O-site N neighboring Si-site As (NO–AsSi) in low quartz (silicon dioxide) (charge +1, C1 symmetry, atom: the defect's N, with 1 Si and 1 As as neighbours) was studied in DFT (r2SCAN), where its Si–N–As bond angle equals 129 degrees.